First-principles data

At the RPBE//rev-vdW-DF2 level, the surface reaction AlBrCl* → AlBr* + Cl* on the Al-terminated γ-TiAl(110) surface (remark: this method puts whole depositions too far uphill) shows a ΔE of reaction with adsorbates at infinite separation of 0.22 eV. According to optB88-vdW//r2SCAN+rVV10, the reaction [C5H5N]* + Ru(dmbd)(CO)3 → [C5H5N]Ru(dmbd)(CO)2* + CO (Ru(dmbd)(CO)3 = tricarbonyl(2,3-dimethylbutadiene)ruthenium) at a full inhibitor layer of pyridine (bound by pyridine → pyridine*; 2.5 per nm²) on bare Ru(0001) (1.57 nm² cell) (remark: not checked against measurements) has a reaction energy before product desorption, relative to the separated reactants of 0.52 eV and an overall energy change of reaction from isolated reactants to isolated products of 0.80 eV.